Crystal; Case; Functional; Remark; Result
the reaction SiF2N(CH3)2* → SiFN(CH3)2* + F* on Ru/Si-terminated CsCl-type RuSi(110); -; rev-vdW-DF2; not checked against measurements; energy change of the surface reaction, each species adsorbed on its own 0.77 eV
dissociation of adsorbed CH₃C(C)CHC into adsorbed CH₂C(C)CHC and H on Ru(0001); -; rev-vdW-DF2; not checked against measurements; energy change of the surface reaction, each species adsorbed on its own -0.09 eV
reaction CHNH* → HCN* + H* on Si-terminated ZrSi2(021) (axes c < a < b); -; rev-vdW-DF2; not checked against measurements; energy change of the surface reaction, each species adsorbed on its own -0.11 eV
clean Mo(110) surface; "reaction ZnEt2 → ZnEt* + Et* (ZnEt2 = diethylzinc) at a full inhibitor layer of (dimethylamino)trimethylsilane (bound by SiMe3(NMe2) → SiC5H14N* + ½ H2; 2.0 per nm²), less one molecule per cell,, lateral cell area: 1.54 nm²"; rev-vdW-DF2//r2SCAN+rVV10; not checked against measurements; energy of the adsorbed products relative to the separated reactants -2.57 eV
amorphous Si₃N₄ with 4.3 NH₂ and 4.3 NH per 100 Å² of surface; "reaction N-H* + MoCp2H2 → N-MoH(C5H5)2* + H2 (MoCp2H2 = bis(cyclopentadienyl)dihydridomolybdenum) at a full inhibitor layer of acetylacetone (enol) (bound by Hacac + NH2* → C5H7O2* + NH3; 3.4 per nm²), less one molecule per cell,, lateral cell area: 1.16 nm²"; optB88-vdW//r2SCAN+rVV10; "not checked against measurements; its edge-sharing tetrahedra may be unusually reactive; one patch of a glass that a learned potential made; the slab has a lower form"; energy of the adsorbed products relative to the separated reactants 1.09 eV
alpha-cristobalite SiO₂ (101) surface, single silanol coverage 4.9 /nm²; "reaction O-SiMe2(NMe2)* + MeOH → O-SiMe2(OMe)* + HNMe2 (co-reactant's ligand exchange; following O-H* + SiMe2(NMe2)2 → O-SiMe2(NMe2)* + HNMe2; the grafted Si is bonded to one O of the surface), 1.63 nm² slab cell"; RPBE//r2SCAN+rVV10; "not checked against measurements; the by-product is still bonded"; reaction energy from separated reactants to adsorbed products, before desorption 1.13 eV
clean, unfunctionalized surface of amorphous HfO₂; reaction MoCl5 → MoCl4* + Cl*, lateral cell area: 1.19 nm²; optB88-vdW//r2SCAN+rVV10; "not checked against measurements; one patch of a glass that a learned potential made"; reaction energy to the adsorbed products relative to the separated reactants (annealed surface) -3.52 eV
cleavage of iodine from surface-bound Al(C₂H₅)₂I, with Al(C₂H₅)₂ and I both staying adsorbed, on θ-CuAl₂(001) terminated by aluminum; -; rev-vdW-DF2; this method puts whole depositions too far uphill; energy change of the surface reaction, each species adsorbed on its own 0.19 eV